DFT results

| crystal | symmetry | system | theory | remark | surface energy σ [J m⁻²] |
|---|---|---|---|---|---|
| SrAu4Zn | P-6m2 | (21-32) face | r2SCAN | - | 0.80 |
| Mg2SnGeSb4 | I-4 | (112) face | r2SCAN | - | 0.48 |
| Ag2Se | I4132 | (100) face | r2SCAN | - | 0.33 |
| OsGaAl | P3112 | (10-10) face | r2SCAN | may be polar | 2.19 |
| LuMgFeO4 | R3m | (10-14) face | r2SCAN+U | - | 1.47 |
| Hf2TiPt3Zn3 | Cmcm | (130) face | r2SCAN | - | 1.67 |
| TmSiO | P63mc | (10-10) surface | r2SCAN | - | 1.16 |
| CsTl3Sn4TeS5 | P21 | (20-1) face | r2SCAN+rVV10 | - | 0.32 |
| MoB2S4 | P-3m1 | (0001) face | r2SCAN+rVV10 | - | 0.14 |
| Ca3SnS4 | Pm-3m | (310) surface | r2SCAN | - | 0.57 |
| La2MgBi | Fm-3m | (331) face | r2SCAN | perhaps lowered by a distortion | 0.58 |
| SrSc2O4 | Cmcm | (130) face | r2SCAN | - | 0.91 |